compound & symmetry & theory & remark & result \\
\hline
InAl3O6 & Cm, monoclinic & LDA & doubtful: it includes the strain energy of another functional's geometry & ΔEf -3.0 eV atom⁻¹ \\
CuCo3Cr4O12 & R3, rhombohedral & PBE+U & - & V/N 10 Å^3/atom \\
Sn4C3Ge & P-4m2 & PBEsol & - & ΔEf 0.7 eV atom⁻¹ \\
AgSn & P6_3/mmc, hexagonal & WC & - & D(E) averaged from about 0.2 eV below to about 0.2 eV above EF 0.366 states/eV per atom \\